First-principles data

| Crystal | Space group | Case | Functional | Remark | Result |
|---|---|---|---|---|---|
| Pb2Ca2IBr7 | Cm | - | PET-OMat-S+D3(BJ) (machine-learned potential) | - | formation energy -1.71 eV/atom |
| Cu2Bi2O2SSe | P4mm | uniaxially strained by +1.2% along [001] | HSE06+D3(BJ) | without LO-TO splitting | highest zone-center phonon frequency 460 cm-1 |